First-principles data

## glassy InGaZnO$_4$, O atom (of a hydroxyl; neighbours Zn at 1.94 Å (which has 4 O), In at 2.14 Å (6 O), Zn at 2.14 Å (5 O); H at 0.986 Å; 0.99 Å from the defect) at interstitial H (charge +1; as a hydroxyl; nearest metals In at 2.4 Å, Zn at 2.5 Å, Zn at 2.6 Å, In at 2.6 Å and Ga at 2.7 Å)
r²SCAN with half a core hole results
remark: such values missed their lab check; a learned potential made the glass
O K-edge NEXAFS onset shift referenced to the same atom without the defect: 2.75 eV
change in oxygen K-edge X-ray absorption centroid energy from that of the same atom without the defect: 1.60 eV